formula & space group & theory & remark & formation energy per atom [eV per atom] & experimental value \\
\hline
Ca$_7$Mn$_4$Ga$_4$Sn$_9$ & No. 83 & PBE & - & -0.3 & - \\
gallium phosphide & - & PBE & - & -0.4 & formation enthalpy = -24.4 kcal/mol (sphalerite, 298 K, dissociation pressure) \\
SnSi$_2$CGe$_2$ & No. 44 & PBE & - & 0.4 & - \\
alpha-MnAs & P63/mmc & PBE & - & -0.2 & formation enthalpy = -13.7 kcal/mol (298 K) \\
Ti$_2$CN & No. 25 & PBEsol & - & -1.4 & - \\
Bi2Te3-type indium(III) telluride & - & LDA & - & -0.3 & In2Te3 (cubic, F-43m): formation enthalpy = -191.6 kJ/mol (298 K) \\
NbSi5C6 & P3m1 & PBE & - & -0.1 & - \\
AlInGa2O6 & P-3m1 & PBE & - & -2.0 & - \\
manganese phosphorus trisulfide & No. 12 & SevenNet-l3i5 (machine-learned potential) & not the ground state; doubtful: it includes the strain energy of another functional's geometry & -0.4 & - \\
Li$_4$Ag$_2$ZnGa & No. 160 & MACE-MPA-0 (machine-learned potential) & - & -0.3 & - \\
Pb$_6$SiC$_3$ & No. 160 & vdW-DF2 & - & 0.7 & - \\
Co$_3$NiSi$_8$ & No. 166 & PET-OMat-S (machine-learned potential) & - & -0.4 & - \\
ordered BaCl$_{0.4}$Br$_{1.6}$ & No. 85 & r2SCAN+rVV10 & - & -2.8 & - \\
Ni$_5$B & No. 139 & PET-OMat-S (machine-learned potential) & - & 0.1 & - \\
W$_2$CrMoO$_{12}$ & No. 44 & SCAN & doubtful: it includes the strain energy of another functional's geometry & -2.0 & - \\
Mg$_2$Zn$_2$SeTe$_3$ & No. 160 & PET-OMAD-S (machine-learned potential) & - & -0.7 & - \\
Hf$_2$Au & No. 139 & LDA & doubtful: it includes the strain energy of another functional's geometry & -0.4 & - \\
Zr2S3Te & P3m1 & SevenNet-0 (machine-learned potential) & doubtful: it includes the strain energy of another functional's geometry & -1.3 & - \\
ScBi$_2$FeO$_6$ & No. 146 & PBEsol & not the ground state & -1.8 & - \\
Pb2Sn2S3Se & Cm & PBEsol & - & -0.5 & - \\
Ca$_2$TiCrO$_6$ & No. 139 & PBE+U & - & -3.0 & - \\
ordered Hg$_{0.5}$Zn$_{0.5}$Se & No. 156 & SevenNet-0 (machine-learned potential) & - & -0.4 & - \\
PbSi$_2$Ge$_3$ & No. 8 & r²SCAN & - & 0.2 & - \\
Ti$_3$C$_2$Sn MAX phase & - & PBE & - & -0.8 & - \\
ordered RuGe$_{0.75}$Si$_{0.25}$ & No. 146 & LAK & - & -0.4 & - \\
CoNiSi$_4$ & No. 74 & PBEsol & doubtful: it includes the strain energy of another functional's geometry & -0.6 & - \\
RuNi$_3$GeSi$_3$ & No. 6 & PBE & - & -0.5 & - \\
ordered MoS$_{1.25}$Se$_{0.75}$ & No. 156 & PET-MAD-S 1.6 (machine-learned potential) & doubtful: it includes the strain energy of another functional's geometry & -0.9 & - \\
LuNi$_9$Hg$_2$ & No. 127 & PBE & - & -0.1 & - \\
Ga$_3$P$_2$As & No. 156 & PBEsol & - & -0.4 & - \\
NaLiAu$_2$Se$_2$ & No. 99 & PBEsol & - & -0.4 & - \\
ordered Sb$_2$Se$_{1.5}$Te$_{1.5}$ & No. 10 & r2SCAN+D3(BJ) & doubtful: it includes the strain energy of another functional's geometry & -0.2 & - \\